Simulation summary

Q: What does PBEsol give for D03 triiron silicide (+1.2% uniaxial strain along [001])?
A: The density is 7.666 g/cm3, the average nearest-neighbor distance is 2.397 Å, the shortest center-to-vertex distance in the Fe coordination polyhedron is 2.397 Å, the longest Fe–neighbour distance in the first coordination sphere is 2.397 Å and the average Poisson strain is -0.442 %.
In the lab, unstrained Fe3Si (D0_3, Fm-3m) shows a density of 7.25 g/cm³ (from lattice parameters).

Q: What does PBEsol give for orthorhombic MnCo2Zn3 (space group Cmmm) (-0.5% biaxial strain in the (001) plane)?
A: The average DOS within approximately ±0.2 eV of the Fermi level is 0.852 states/eV per atom, the spin polarization ratio near the Fermi energy is -56.35 %, the maximum site-projected spin moment is 2.887 μB, the energy relative to the unstrained structure is 0.253 meV per atom and the ⟨σ∥⟩ (tension positive) is -0.763 GPa.